At the r2SCAN meta-GGA level, H trapped at a vacancy of O in RuO2 (P4_2/mnm) (H next to 3 Ru and 1 O) (remark: run without spin, though r2SCAN would give the crystal moments; rough, from a coarse k-mesh) shows a defect relaxation volume of -1.9 Å3.

According to B2GP-PLYP-D3(BJ)//ωB97X-D3(BJ), the electron-attachment-induced cleavage of vapor-phase IrCl2(OH) into neutral IrCl(OH) and the atomic chlorine anion (remark: not checked against measurements; a ground state's spin is unsure) has a thermodynamic threshold (T = 0 K) of -0.72 eV.

At the PBEsol on HSE06+D3(BJ) geometries level, the model's 6 O atoms bonded to two Al in the amorphous Al2O3 in a stack of amorphous Al2O3/monolayer MoS2 stack (remark: atoms' shifts narrowly missed their lab check; one small model of the interface) shows an average initial-state oxygen 1s core-level binding energy shift with respect to the mean line position within the amorphous Al2O3 of -0.95 eV, a min. initial-state O 1s CLS (vs. a-Al2O3 interior average) of -1.30 eV and an O 1s ΔBE_max (initial state, vs. a-Al2O3 interior mean) of -0.56 eV.

At the B3LYP-D4/C-PCM level, the second transition state in the aqueous cleavage of the Si-N bond of Si(NHSiH3)2F-NHSiH3 (a cluster model of silicon nitride) by HF with HCl (3 further explicit waters, etchant at 1 mol/L, its parts already together, associative path; at this point: H transfer) shows a d(Si–N) for the bond to the leaving group of 1.863 angstrom and a magnitude of the imaginary wavenumber of 962 cm⁻¹.

At the TASK on r2SCAN geometries level, the 3C polytype of SiC (F-43m) with gallium substituting for 3.7% of the carbon at a dopant density of 1.8×10²¹ cm⁻³ (periodic array of neutral dopants, at the undoped r2SCAN lattice, no spin-orbit coupling) (remark: not checked against measurements) shows a doping-induced conduction band edge shift (aligned at the host cores) of 0.038 eV, a remaining spectral weight at the bottom of the conduction band of 95 %, a fraction of the conduction band edge state on gallium of 4.3 % and a spin splitting at the bottom of the conduction band (E_minority − E_majority) of 0.019 eV.

At the r2SCAN meta-GGA level, a Zr_Hf-H_i pair in monoclinic HfO2 (P2_1/c) (charge -1, atom: O with 3 Hf at 2.09 to 2.29 Å and 1 Zr at 2.26 Å, 2.2 Å from the defect) shows a ground-state q_Bader(O) of -1.34 e and a change in O Bader charge relative to the perfect crystal of 0.01 e.

According to RPBE//r2SCAN+rVV10, the reaction CH3* + H* → CH4(g) (recombinative desorption) at two neighbouring rebonded atoms at a step's foot (Si-CH3 and Ge-H) on otherwise Cl-covered Si(001)-2×1 with rebonded SB steps (4.73 nm² cell) (remark: not checked against measurements) has an energy of reaction to the separated products of 1.39 eV, a reaction energy, final state = products on the surface before desorption of 1.34 eV and an energy of desorption of the gaseous product of 0.04 eV.

According to rev-vdW-DF2, an adlayer of iPr-amd on Si-terminated CoSi2(111) (1.49 nm² cell, iPr-amd: N,N'-diisopropylacetamidinate) has a work function at a coverage of 2.7 per nm² of 4.07 eV and an average Bader charge per adsorbate at a coverage of 2.7 nm⁻² of -0.79 e.

According to transition-state theory on rev-vdW-DF2//r2SCAN+rVV10, the reaction N-H* + Ru(C6H6)(chd) → N-Ru(C6H6)(chd·H)* (Ru(C6H6)(chd) = (benzene)(1,3-cyclohexadiene)ruthenium) on amorphous Si3N4 film surface with NH2 and NH site densities of 4.3 and 4.3 nm⁻², respectively (1.16 nm² cell, gas at 10 Pa) (remark: this method missed its lab check on sticking probabilities; a lower path may exist; its edge-sharing tetrahedra may be unusually reactive; one patch of a glass that a learned potential made; other bonds change too; the slab has a lower form) has a kB T² d ln k/dT for the reaction from the adsorbed state at 250 °C of 1.63 eV, a log10 of the surface reaction rate constant relative to the adsorbed state, k in s⁻¹, T = 250 °C of -2.4, a log10 of the backward rate constant (s⁻¹) at 250 °C of 7.5 and a log10(r_fwd / s⁻¹) per site at 250 °C, reverse reaction neglected of -9.7.

At the transition-state theory on rev-vdW-DF2//r2SCAN+rVV10 level, the reaction [C2H2N3]* + HfCp(NMe2)3 → NMe2* + [C2H2N3]Hf(C5H5)(NMe2)2 (HfCp(NMe2)3 = (cyclopentadienyl)tris(dimethylamido)hafnium) at a full inhibitor layer of 1,2,4-triazole (bound by triazole + OH* → C2H2N3* + H2O; 3.4 per nm²) on amorphous SiO2 film surface with an areal OH density of 4.1/nm² (1.45 nm² cell, gas at 10 Pa) (remark: not checked against measurements; a higher saddle may lie on the way; an unconfirmed saddle; one patch of a glass that a learned potential made; the slab has a lower form; with estimated vibrations) shows a kB T² d ln k/dT for the reaction from the adsorbed state at 250 °C of 0.41 eV, a log10 of the surface reaction rate constant relative to the adsorbed state, k in s⁻¹, T = 250 °C of 7.2 and a decadic logarithm of the reaction probability per incident molecule at 250 °C of -5.4.

According to ωB97M-V//ωB97X-D3(BJ), the gas-phase dissociative ionization e⁻ + SnEtCl3 → SnEtCl2 + Cl⁺ + 2 e⁻ (remark: not checked against measurements) has a thermodynamic threshold (T = 0 K) of 16.74 eV.

According to RPBE//r2SCAN+rVV10, the reaction O(surface) + H2S(g) → S(surface) + H2O(g) on initially bare bixbyite In2O3(111), after replacing 10.1 O per nm² by S (1.78 nm² cell) (remark: not checked against measurements; a rebuilt layer, which a real surface needn't reach) has a cumulative average reaction energy up to this coverage, starting from zero of -0.55 eV and an average reaction energy from 6.8 per nm² to this coverage of -0.26 eV.

At the r2SCAN+rVV10 level, the reaction PH3(g) → PH2* + H* (dissociative adsorption) at two neighbouring atoms of a step's edge (bare C and bare C) on otherwise H-covered 4H-SiC(0001) with bilayer steps (2.62 nm² cell) shows a d_P-C (new bond, final state) of 1.90 angstrom and a d_H-C (new bond, final state) of 1.10 angstrom.

According to scalar-relativistic r2SCAN, an isolated neutral V–Cd atom pair (lowest electronic state found) has an ε_HOMO(R = 0.6 Å) of -2.73 eV, an ε_HOMO(R = 0.7 Å) of -3.73 eV, an ε_HOMO(R = 0.8 Å) of -3.27 eV, an ε_HOMO(R = 0.9 Å) of -3.41 eV, an ε_HOMO(R = 1 Å) of -3.76 eV and an ε_HOMO(R = 1.1 Å) of -4.03 eV.

At the r2SCAN meta-GGA level, a Ga atom (bonded to 4 O; 3.60 Å from the defect) at interstitial H (charge -1; as a hydroxyl; nearest metals Ga at 2.5 Å, Ga at 2.5 Å, Zn at 2.6 Å, Zn at 2.7 Å and Ga at 3.1 Å) in amorphous gallium zinc oxide with an atomic Ga:Zn ratio of 2:1 (remark: not checked against measurements; a learned potential made the glass; metals trap two of the electrons, and in HSE06 such forms are almost never as stable as charge +1; includes a lasting rearrangement of the glass; without the cell's charged background, about 0.2 eV higher per unit of positive charge; with the core hole its sign may differ) shows an initial-state Ga 1s core-level shift (CLS) from the mean Ga binding energy in the defect-free film of -0.02 eV and a Ga 1s binding energy shift in the initial-state approximation, relative to the same atom without the defect of -0.09 eV.

At the r2SCAN meta-GGA level, a free-standing 0.75 nm diameter [111] nanowire of RhSi (P2_13) (28 atoms per repeat, as Rh14Si14) (remark: partly reconstructed from the ideal cut) shows a smeared DOS at EF (Fermi level inside the gap) of 0.0611 states/(eV atom).

At the r2SCAN meta-GGA level, an In atom (bonded to 5 O; to 6 O without the defect; 2.53 Å from the defect) at an O vacancy (charge 0; the missing O was bonded to 3 In and 1 Ga; nearest metals In at 1.9 Å, In at 2.2 Å, In at 2.5 Å, Ga at 3.1 Å and Ga at 3.5 Å) in amorphous indium gallium oxide with an atomic In:Ga ratio of 3:1 (remark: such values missed their lab check, which had only other elements; a learned potential made the glass; it may ionize in a larger cell; includes a lasting rearrangement of the glass; the sign means little, as η is near 1) shows a quadrupole coupling constant C_Q of ¹¹⁵In of 286 MHz and a quadrupolar asymmetry of 0.94.

At the r2SCAN+rVV10 level, the reaction Si-CH3 + H2O → Si-OH + CH4 of one molecule with one Si-CH3 bond in a-SiC:H (42 at.% H, Si40C44H60) (at one 1.88 Å bond picked as typical, with the attacked Si bonded to 4 C, and the leaving C to 3 H and 1 Si at angles of 106°, 108° and 120° to the bond) (remark: not checked against measurements; the glass is a bond-switching model) shows a ΔE(free molecule + empty glass → pre-reaction complex) of -0.29 eV.

According to r2SCAN meta-GGA, the point defect Re_Zr in monoclinic ZrO2 (P2_1/c) (net spin 0 μB at charge +3 and 1 μB at charge +2) (remark: such values missed their lab check) has an energy released on relaxing charge state +3 from the equilibrium geometry of charge state +2 to its own of 0.74 eV, a Huang–Rhys factor in charge state +3, starting from the geometry of charge state +2 of 14, an effective phonon energy ħΩ in charge state +3, along the +3/+2 configuration coordinate of 43 meV, an energy released on relaxing charge state +2 from the equilibrium geometry of charge state +3 to its own of 0.81 eV, a Huang–Rhys factor in charge state +2, starting from the geometry of charge state +3 of 16 and an effective phonon energy ħΩ in charge state +2, along the +3/+2 configuration coordinate of 43 meV.

At the rev-vdW-DF2 level, the BH(a) → B(a) + H(a) dissociation step on the Ir(211) facet (remark: not checked against measurements) shows a reaction energy with each species adsorbed separately of -0.45 eV.

According to RPBE ΔSCF on r2SCAN+rVV10 geometries, a C atom (bonded to N and 2 C; one of 2 alike) of intact adsorbed benzotriazole on (110) surface of molybdenum with a 2×1 superstructure of oxygen in threefold hollows at half-monolayer coverage (coverage 0.89 per nm²) (remark: not checked against measurements) has a core-level C 1s binding-energy shift (relative to C bonded to N and 2 C in gaseous benzotriazole, 1.38, 1.40 and 1.41 Å from its heavy neighbours, after adding the adsorbate-free surface's work function) of -0.55 eV.

At the CCSD(T)//ωB97X-D3(BJ) level, the electron-attachment-induced cleavage of vapor-phase Si2HCl5 into neutral Si(SiCl3)Cl2 and the atomic hydrogen anion (parent molecule: pentachlorodisilane) (remark: not checked against measurements) shows a thermodynamic threshold (T = 0 K) of 3.05 eV.

According to a collision-limit estimate on r2SCAN-D4//PBE0-D3(BJ), the gas-phase reaction Sn(SiMe3)Cl3 → SnCl3 + SiMe3 (remark: not checked against measurements) has a log10(k∞,max/s⁻¹) at 200 °C of -11.7, a log10(k∞,max/s⁻¹) at 300 °C of -6.3 and a log10(k∞,max/s⁻¹) at 400 °C of -2.6.

At the binary-encounter-Bethe (BEB) theory on Hartree-Fock orbitals with an ωB97M-V threshold level, gaseous InH(OMe) (name: hydrido(methoxo)indium) (remark: not checked against measurements) shows a maximum total electron-impact ionization cross section of 8.94 Å² and an electron energy at the peak of the ionisation cross section of 80 eV.